| Crystal | System | Functional | Remark | Unrelaxed removal energy of neutral O (all atoms fixed) [eV] |
|---|---|---|---|---|
| bare amorphous HfO2 | recoil ejection of O from the surface, kick along the outward normal to the O atom, which has 3 O-Hf bonds to the surface and lies 1.21 Å below the highest atom, 1.19 nm² cell at 0 K | r²SCAN+rVV10 on r²SCAN geometries | not checked against measurements; a learned potential made the glass | 9.73 |